crystal  symmetry  functional  result  expt.
Fe₃O₄  No. 10  r2SCAN+U  mass density 5.04 g/cm³; signed distance to the hull of all other phases (positive above) 137 meV/atom  Fe3O4 (magnetite, inverse spinel, Fd-3m): density = 5.18 g/cm³
Cs₂Sn₄Se₉  No. 5  r2SCAN+rVV10  mass density 4.90 g/cm³; signed distance to the hull of all other phases (positive above) 44 meV/atom; crystal binding energy relative to isolated atoms 3.32 eV per atom  -